First-principles data

Within SevenNet-0 (machine-learned potential), Pt3ZnS4O2 (Amm2) is found to have a highest zone-centre vibration of the computed cell of 495.0 cm⁻¹ and an energy of mixing from Pt3ZnO6 and Pt3ZnS6 in the Cmmm structure of 93.54 meV/atom.

PbAs2O6 (P-31m) was studied in PBE, where its theoretical band gap equals 2.27 eV.